HSE06 predicts that N at the C position complexed with the Si vacancy in 4H-carborundum (on the hexagonal site of C and the quasi-cubic site of Si, net spin 1 μB at charge 0 and 2 μB at charge -1) (remark: may be a broken-symmetry spin state) has an ε(0/1−) − E<sub>v</sub> of 1.45 eV and an E<sub>c</sub> − ε(0/1−) of 1.69 eV.

B3LYP-D4/C-PCM gives the second transition state in the aqueous oxidation of the Al-N bond of AlCl2(H2O)-NH2 (a cluster model of AlN) by H2O2 (3 further explicit waters, etchant at 1 mol/L, multistep oxidation; at this point: N-O forms, Al-N breaks, O-O breaks and 2 H transfers) an internuclear distance of the scissile Al–N bond to the leaving group of 2.564 Å and a magnitude of the imaginary vibrational frequency of 491 cm-1.

rev-vdW-DF2 gives Ga in place of one Si atom 2.1 Å below the Sc-terminated ScSi(010) surface (axes c < a < b) (remark: this method missed its lab check on pure metals; run without spin, though it may be magnetic) a formation energy of substitutional Ga at the Si site relative to GaH<sub>3</sub>(g) − 3/2 H<sub>2</sub>(g) and Si(s) of -1.18 eV and a segregation energy relative to the equivalent site 5.4 Å below the surface (negative if this site is favored) of -0.09 eV.

PBE0-D3(BJ)/SMD//B3LYP-D4 gives hydrolytic cleavage of the silicon–oxygen bond of the SiO<sub>2</sub> model compound SiF<sub>3</sub>-OSi(OH)<sub>3</sub> by H<sub>3</sub>O⁺ in aqueous acid (1 further explicit water, etchant at 1 mol/L, associative path) (remark: this method missed its lab check; the change with temperature is unreliable; a lower path may exist; with so few waters the barrier may be far off) a log₁₀(k<sub>TST</sub>/s⁻¹) per bond (80 °C, [etchant] = 1 M) of -4.3 and a log₁₀(k<sub>TST</sub>/s⁻¹) per bond (160 °C, [etchant] = 1 M) of -2.8.

HSE06 gives F on O's site next to Hf on Si's site in α-quartz SiO2 [P3221] (net spin 0 μB at charge +1 and 1 μB at charge 0, in a metastable form at charge +1) (remark: it has rearranged away from the named sites; one charge is never the lowest (negative U); the carrier changes its orbital on the way; one vibration describes it poorly; such barriers missed their lab check, and real ones can be far lower) a ΔE<sub>b</sub> for hole capture, q = 0 (classical, from potential energy curves along the configuration coordinate) of 0.57 eV.

HSE06 on r²SCAN+rVV10 geometries predicts that Sr-Sn codoped zincblende GaN with 12.5% and 12.5% of the cations replaced, respectively (stress-free, one quasi-random Ga36Sr6Sn6N48 cell) (remark: not checked against measurements) has a valence-band maximum relative to that of the wurtzite phase, aligned at the anions of -0.26 eV and a CBO with respect to the wurtzite phase (anion-aligned, positive if higher than in wurtzite) of -0.03 eV.

r2SCAN predicts that an O atom (bonded to 2 Ga and 2 Zn; 3.99 Å from the defect) at an O vacancy holding one H (charge -1; as H on metal; the missing O was bonded to 2 In, 1 Ga and 1 Zn; nearest metals In at 1.8 Å, In at 2.2 Å, Ga at 2.4 Å, Zn at 2.8 Å and Zn at 3.4 Å) in amorphous phase of In-Ga-Zn-O with 2:1:3 cation stoichiometry (remark: such values missed their lab check; a learned potential made the glass; it may ionize in a larger cell; metals trap two of the electrons, and in HSE06 such forms are almost never as stable as charge +1; includes a lasting rearrangement of the glass) has an electric quadrupole coupling constant C_Q of the O-17 nucleus of 2.16 MHz and an asymmetry η<sub>Q</sub> of the quadrupole coupling tensor of 0.05.

r²SCAN on HSE06 geometries predicts that Cd at the Ga position complexed with Mg at the Ga position in GaN (gallium mononitride) (charge 0, spin 1, about Cs symmetry, nucleus: Cd with 4 N at 2.12 to 2.21 Å, part of the defect, 2.21 Å from the atom with the most spin) (remark: the isotropic part lacks core polarization) has an A<sub>iso</sub>(¹¹¹Cd) of 293 MHz and an anisotropic ¹¹¹Cd hyperfine coupling constant b (A∥ = a + 2b) of 15.5 MHz.

rev-vdW-DF2 in Quantum ESPRESSO on VASP's geometries predicts that PtSSe (Se-Pt-S upward) on PtS<sub>2</sub>, AbC AcB stacked heterobilayer (sites lettered from the bottom, anions in capitals, strained to a common lattice) (remark: not checked against measurements; a Janus layer's step is sensitive to this code's pseudopotentials) has an electrostatic potential difference (vacuum above minus vacuum below) of -355.8 mV.

r2SCAN gives a Ga atom (bonded to 4 O; 3.44 Å from the defect) at interstitial H (charge -1; as H on metal; nearest metals In at 2.0 Å, In at 2.0 Å, Zn at 2.6 Å, Zn at 3.0 Å and Ga at 3.2 Å) in amorphous phase of In-Ga-Zn-O with 5:1:3 cation stoichiometry (remark: not checked against measurements; a learned potential made the glass; usually not the lowest form at this charge; without the cell's charged background, about 0.2 eV higher per unit of positive charge; with the core hole its sign may differ) a Ga 1s binding energy shift in the initial-state approximation, relative to the Ga mean in the pristine film of -0.10 eV and a ΔE<sub>B</sub>(Ga 1s, initial state) with respect to the same site in the defect-free cell of -0.05 eV.

HSE06 gives Ge at the Y position complexed with N at the O position in cubic yttrium(III) oxide [Ia-3] (in its lowest form at each charge) (remark: not checked against measurements) an ε(1+/0) − E<sub>v</sub> of 2.10 eV, a shift per unit pressure of the (+1/0) defect level measured from the valence band edge, E<sub>T</sub> − E<sub>V</sub> of -7 meV/GPa and a pressure coefficient of the depth of the (+1/0) charge transition level below the conduction band edge of 36 meV/GPa.

r²SCAN+rVV10 gives CO adsorbed on fluorinated rutile GeO<sub>2</sub>(110) with 5.6 terminal and 5.6 bridging F per nm² (coverage 0.93 per nm², intact) a surface preparation energy (distortion to the adsorption geometry) of 0.00 eV, a molecular deformation energy on adsorption of 0.00 eV, a ΔE<sub>int</sub> of the deformed adsorbate and slab of -0.17 eV, a dispersion component of the adsorption energy from the nonlocal correlation functional of -0.09 eV, a change in vibrational zero-point energy (ZPE) due to adsorption of 0.02 eV and a highest harmonic wavenumber of the adsorbate of 2204 cm-1.

rev-vdW-DF2 gives the reaction Ni(CH2CHCH2)* → Ni(CH2CHCH)* + H* on Al-terminated NiAl(100) (remark: this method puts whole depositions too far uphill) a ΔE of reaction with adsorbates at infinite separation of -0.04 eV.

r2SCAN predicts that grain boundary diffusion of N along the Σ3(111)[1-10] symmetric tilt boundary of fcc Ir (remark: this method missed its lab check) has a N interstitial migration barrier along [1-10] of 2.02 eV and a N interstitial migration barrier along [11-2] of 2.02 eV.

r2SCAN gives Au at the Al position in AlN (aluminium nitride) (net spin 3 μB at charge +1 and 2 μB at charge 0) (remark: such energies were too low in their lab check) a vertical PL energy, conduction band electron captured by the defect at q = +1 of 3.64 eV, a vertical photoionisation energy for electron release from charge state 0 of 4.63 eV, a vertical optical emission energy, defect to valence band, charge 0 before capture of 0.27 eV and a vertical photoionisation energy for hole release from charge state +1 of 1.27 eV.

r²SCAN+rVV10 gives centrosymmetric orthorhombic (Pbcn) HfO<sub>2</sub> with Sc dopants on 6.25% and V dopants on 6.25% of the metal sites (stress-free, one quasi-random Hf28Sc2V2O64 cell) (remark: not checked against measurements) an energy relative to the polar orthorhombic Pca2_1 phase of 25.0 meV per formula unit.